DFT results

* adsorbate-free Ir (111) facet, surface Ir atom (bonded to 9 Ir, and to Hf of the adsorbate; level with the adsorbate-free surface's top heavy atom; one of 2 alike) beside intact adsorbed Hf(NEtMe)4, coverage 0.63 per nm²: RPBE ΔSCF on r2SCAN+rVV10 geometries (remark: its lab check passed, but had no case like this) Ir 4f7/2 core-level binding energy (CLBE, Fermi-level reference, aligned to one measured peak) 60.25 eV, ΔBE(Ir 4f7/2) vs. the substrate peak -0.56 eV